DFT results

orthorhombic CoRu4Ir in Amm2, #38 | DFT (r2SCAN) | largest local spin moment inside an integration sphere: 1.73 μ_B
Mn2AsPO7 in Cm | r2SCAN+U | largest local spin moment inside an integration sphere: 4.21 μ_B | stabilization energy of the best altermagnetic state over the best competing magnetic state: -2.4 meV per magnetic atom
tetragonal CaV2Ir2 in I4/mmm, #139 | DFT (r2SCAN) | largest local spin moment inside an integration sphere: 0.97 μ_B
hexagonal Nb2Fe3Ir in P6_3/mmc, #194 | DFT (r2SCAN) | largest local spin moment inside an integration sphere: 2.71 μ_B | stabilization energy of the best altermagnetic state over the best competing magnetic state: -185 meV per magnetic atom
monoclinic C4H8Cl2NpO3 in C2/c, #15 | r2SCAN+rVV10 | largest local spin moment inside an integration sphere: 0.79 μ_B
triclinic Li6Np2O7 in P-1, #2 | r2SCAN+U | largest local spin moment inside an integration sphere: 2.54 μ_B
orthorhombic Mn(HF2)2 in Fddd, #70 | r2SCAN+U | largest local spin moment inside an integration sphere: 4.38 μ_B
tetragonal ordered Hf0.5Ti0.5Ga in I4_1md, #109 | DFT (r2SCAN) | largest local spin moment inside an integration sphere: 0.52 μ_B